We ran DD-RSH-CAM on Si in an interstitial position (Si_i) in AlAs4In3 (space group P-43m, cubic) (ordered alloy) (remark: the guest may have taken a host atom's site) and found that its distance from the Si atom to its nearest neighbour, As (charge +4) is 2.37 Å.
We ran r2SCAN+rVV10 on interstitial Si in alpha-As2Te3 (space group C2/m) (remark: the guest may have taken a host atom's site) and found that its distance from the Si atom to its nearest neighbour, As (charge 0) is 2.38 Å.